{"formula": "Lu2RuAl", "sg": "P4/mmm", "xc": "r2SCAN, quasi-harmonic to first order", "thermal expansion along c at 300 K by r2SCAN [10⁻⁶/K]": 14.3}
{"formula": "ReRuAlSi2", "sg": "I4mm", "xc": "r2SCAN, quasi-harmonic to first order", "thermal expansion along c at 300 K by r2SCAN [10⁻⁶/K]": 6.7}